Task: estimate the r²SCAN+rVV10 result for Si2O3Cl2 (P321).
Answer: formation energy -2.46 eV per atom

Task: estimate the r²SCAN result for orthorhombic GeRhSr (Pnma).
Answer: density 7.02 g/cm³, cohesive energy 4.35 eV/atom and states at Fermi level 0.54 per eV per atom